According to LAK + defect scattering theory, the C interstitial neighboring an Al monovacancy (C_i–V_Al) in Al8Mo3 (space group C2/m) (Al vacancy at the 4i site, nearest neighbor Al at 2.68 Å, β = 101°) (remark: not checked against measurements; only the initial slope, as a whole at.% may add far less; may not be converged with the cell's size) has a direction-averaged residual resistivity per atomic percent in the dilute limit of 8460 μΩ cm per at.%.